Computed values

Ba2Cu4Zn5 in C2/m, No. 12, (0 0 1) slab, 18.7 Å thick film by r2SCAN -> N(E) within ~0.2 eV of E_F 0.475 states/eV per atom
Hg3Zn3S2Se4 in P3m1, No. 156, neutral Hg-on-Zn antisite defect (site 3 of 3), supercell of 48 atoms by mBEEF -> calculated widest DOS gap near the Fermi level E_F 0.202 eV, calculated HOMO-LUMO energy gap ΔE_HL 0.202 eV
Ir2Rh in I4/mmm, No. 139 by SevenNet-0 (machine-learned potential) -> volume 14.4 Å3/atom
Fe3Pt5 in P2/m by LDA -> N(E) within ~0.4 eV of E_F 0.923 states/eV per atom, maximum site-projected spin moment 3.045 μ_B
Zr3Se, (110) film, about 8 Å thick by mTASK -> electron work function 2.48 eV
Y2AuAg3 in P4mm, (110) surface, 7.8 Å film by r2SCAN+SOC (remark: doubtful: it includes the strain energy of another functional's geometry) -> surface energy per unit area 1.03 J/m²
ordered In0.5Ga0.5Sb in Pmc21, No. 26 by PBEsol (remark: without LO-TO splitting) -> maximum zone-center phonon frequency (no LO-TO splitting) 209 cm⁻¹
ordered Ta0.5Nb0.5Mo3 in P4/mmm, No. 123, Cr-on-Nb substitution, on 1 of 4 sublattice sites by PBEsol -> ΔE_sub 0.74 eV
Sn2PtS5Se in Cm, No. 8, 2D sheet, thickness of 2 layers by HISS (remark: doubtful) -> EA 4.49 eV
ordered Cs0.5K0.5NaTe0.75Se0.25 in Pm, No. 6 by LDA (remark: doubtful: it includes the strain energy of another functional's geometry) -> E_form -1.12 eV/atom
RuAsSe in P21, No. 4, (1 0 0) slab, 11.2 Å thick film by r2SCAN -> surface energy per unit area 0.95 J/m²
ordered Sn0.3125Ge0.625Si0.0625 in P3m1, No. 156, neutral Sn-site vacancy (site 4 of 5), supercell of 48 atoms by PBEsol -> calculated HOMO-LUMO energy gap ΔE_HL 0.000 eV
K2NiBr5 in I4mm, neutral Ni vacancy, 32-atom cell by PBEsol+DMFT -> largest local d moment surviving at long times in the paramagnet 1.446 μ_B, highest instantaneous on-site magnetic moment of the d electrons 1.633 μ_B
ScMnGe in P4/nmm, No. 129 by HSE03 -> net magnetic moment μ 1.23 Bohr magnetons per atom
KBS2 (potassium metathioborate) in R-3c, No. 167, (10-11) slab, 10.7 Å thick film by BEEF-vdW -> EA 2.89 eV
Pd2Au6Al in C2/m, No. 12 by PBEsol -> volume 16.1 Å3/atom